According to PBEsol, Hf₂NbCN (space group R3m) has a bulk modulus of 224 GPa. At the r2SCAN level, Mg3Hg2ZnS6 (space group P3m1) shows a calculated density of 4.359 g/cc, an average distance from each atom to its closest neighbor of 2.449 Å, a lattice constant a of 4.029 Å, a c-axis lattice parameter of 19.83 Å and a S-site bond length averaged over the 4 nearest neighbours of 2.473 Å. According to PBEsol, wurtz-stannite Ag₂ZnSiS₄ (-1% biaxial strain parallel to (001)) (remark: without LO-TO splitting) has an ω_max(Γ) of 525 cm^-1. According to HSE06, AuB₃ (space group P6̄m2) has an average volume per atom of 9.3 Å³/atom. At the r2SCAN level, InAl₄Sb₂P₃ (space group Cm) shows a calculated bandgap of 1.15 eV. According to r2SCAN+SOC, RbZn₅ (space group P6/mmm) has an average volume per atom of 20.0 Å³/atom. At the LAK level, CuPSe (space group Pnma) shows a mean density of states in a window of roughly ±0.4 eV centred on EF of 0.175 states/eV per atom. According to r2SCAN, NbVW₂ (space group F4̄3m) has an average volume per atom of 15.7 Å³/atom. According to PBEsol, W₂Al₂S₇O (space group Imm2) (remark: doubtful) has a mean density of states in a window of roughly ±0.4 eV centred on EF of 0.324 states/eV per atom. According to r2SCAN+rVV10, Hf₃Te₂ (space group I4/mmm) (+1.5% uniaxial strain parallel to [100]) has an average volume per atom of 24.9 Å³/atom. At the MACE-MPA-0 (machine-learned potential) level, Ba₂ZnAsSb (space group P2₁/m) shows a polycrystalline shear modulus in the Voigt-Reuss-Hill approximation of 14.21 GPa, a modulus of elasticity (Hill average) of 36.39 GPa, a Poisson's ratio from the Hill-averaged bulk and shear moduli of 0.280, an aggregate compressional wave velocity VP of 3.062 km s⁻¹, a polycrystalline transverse sound velocity of 1.692 km s⁻¹ and a Debye temperature (elastic) of 170.1 K. At the BEEF-vdW level, LaInF6 (space group Fm-3m) (remark: doubtful) shows a hole eff. mass (directional harmonic avg.) of 5.765 m_0. According to HSE06, In₃Al₂N₃As₂ (space group R3m) (P = 1.5 GPa) has a calculated bandgap of 0.00 eV. At the WC level, ZrFe₂Si₂ (space group I4/mmm) shows a mean density of states in a window of roughly ±0.2 eV centred on EF of 0.757 states/eV per atom. According to PBEsol, cubic gallium mononitride (shear strain of +2.4% between the [110] and [001] directions) has a calculated minimum direct band gap of 1.650 eV. Measurements on unstrained GaN (zincblende, F-43m) find a band gap of 3.24 eV (300 K, direct). According to HSE06, C5Ge2Si3 (space group Imm2) has a mean density of states in a window of roughly ±0.2 eV centred on EF of 0.242 states/eV per atom. At the RS-DDH level, Sr2SSe (space group P4/mmm) (-2.25% biaxial strain in the (110) plane) shows a calculated bandgap of 3.50 eV. According to HSEsol, HfTi₂AlB (space group P4/mmm) has a lowest zone-center optical phonon frequency (negative if imaginary) of 169.1 cm^-1. At the PBEsol level, strontium tellurate (space group P2/c) shows a calculated density of 5.320 g/cc, an average distance from each atom to its closest neighbor of 2.002 Å, a lattice constant a of 5.456 Å, a b-axis length of 6.034 Å, a c-axis lattice parameter of 5.307 Å and a ∠(a, c) of the conventional cell of 93.91 degrees. According to HSE06, Heusler TaCo₂Al (-1.5% uniaxial strain parallel to [110]) has a lowest zone-center optical phonon frequency (negative if imaginary) of 195.5 cm^-1. According to MACE-MPA-0 (machine-learned potential), lead diselenide (space group I4/mcm) has a lowest zone-center optical phonon frequency (negative if imaginary) of -34.54 cm^-1. At the optB88-vdW level, Pb4Se2STe (space group Cm) (remark: without LO-TO splitting) shows an ω_max(Γ) of 162 cm^-1. According to r2SCAN, MoSi2-type Ti₂Pd (-4.5% biaxial strain parallel to (100)) has a mean density of states in a window of roughly ±0.2 eV centred on EF of 0.755 states/eV per atom, a mean magnitude of the group velocity on the Fermi surface of 3.662 10⁵ m/s, a strain energy Es of 48.66 meV atom⁻¹ and an average in-plane normal stress (+ tensile, − compressive) of -9.987 GPa. According to LDA, zinc titanium nitride (space group I4̄2d) has a calculated minimum direct band gap of 2.452 eV.